Computed values

With revPBE, we obtain for the (110) surface of Ge (space group Ia-3) (9.8 Å film, hydrogen-capped) a density of states within about 0.2 eV of the Fermi energy of 0.024 states/eV per atom.